DFT results

(2×1)-reconstructed Si(100) surface with each dimer bearing one H and one OH, the latter always on the same side of the row, and then 3.4 × 10¹⁴ cm⁻² of Cl put in place of OH, recoil ejection of Cl from the surface, outermost Cl atom with 1 Cl-Si bond to the surface, recoil along the outward surface normal, 1.18 nm² cell, 0 K by r²SCAN molecular dynamics (remark: not checked against measurements) → outward kinetic energy left to the Cl once it has escaped (estimated after a recoil of 5.035 eV) 0.10 eV, outward kinetic energy left to the Cl once it has escaped (estimated after a recoil of 6.065 eV) 1.40 eV